When CaCu$_{3}$SiGe$_{3}$O$_{12}$ (R$\bar{3}$) is calculated with PBEsol+U, the net magnetic moment μ is 0.15 Bohr magnetons per atom. We ran HSE06 on a (010) film of SrNiF4 (about 7 Å thick (on the ordered crystal's own axes)) (remark: not the ground state) and found that its net magnetic moment μ is 0.33 Bohr magnetons per atom. When AuCu3-type uranium trialuminide is calculated with LDA (remark: not the ground state), the net magnetic moment μ is 0.52 Bohr magnetons per atom. When Ni6AgBi (P4/mmm) is calculated with SOGGA (remark: doubtful), the net magnetic moment μ is 0.15 Bohr magnetons per atom.